TiPt3Se6Te2 (space group P3m1), on the lattice of HfPt3Se6Te2; HSE12 (remark: doubtful: the k-mesh, or the interpolation on it, may be too coarse); net spin moment: 0.0 Bohr magnetons per atom